When ordered SnS$_{0.625}$Se$_{0.125}$Te$_{0.25}$ (P2/m) is calculated with MACE-MPA-0 (machine-learned potential), the wavenumber of the lowest-lying optical phonon at the Brillouin zone centre (negative if imaginary) is -79.71 cm⁻¹.